DFT results

Within DFT-r2SCAN, the point defect V_O^{×} (next to 2 Ti) in Ba3Ti2MoO9 (barium titanium molybdenum oxide) (space group No. 164) (relative to the pure elements, supercell of 30 atoms) is found to have a defect formation energy of 5.95 eV.

Within TM, a (100)-oriented film of CaPdAgSi2 (calcium palladium silver silicide) (thickness: approx. 10 Å) is found to have a density of states within about 0.2 eV of the Fermi level of 0.514 states/eV per atom.

Within r2SCAN+rVV10, intermetallic MgY2Ga2 (space group No. 127) is found to have a density of states within about 0.2 eV of the Fermi level of 0.620 states/eV per atom.

Zr2Ni7 (space group C2/m) was studied in BEEF-vdW, where its density of states within about 0.2 eV of the Fermi level equals 0.846 states/eV per atom.

Within DFT-r2SCAN, MgHgS2 (space group Pna21) is found to have a calculated smallest direct gap of 1.797 eV.

The point defect Cu_Si^{×} (site 1 of 2) in GaCuSi2O6 (space group No. 146) (periodic cell with 40 atoms) was studied in DD-PBE0 (remark: doubtful: the k-mesh, or the interpolation on it, may be too coarse), where its calculated gap between filled and empty levels equals 0.670 eV.

The (100) surface of o-FeLuO3 (t_film = 5.5 Å) was studied in r2SCAN+rVV10, where its net moment equals 1.00 μB per atom.

The (010) surface of Mn5FeCo6 (space group Cmmm) (6.0 Å film) was studied in MEAM (force field), where its surface energy equals 1.83 J/m².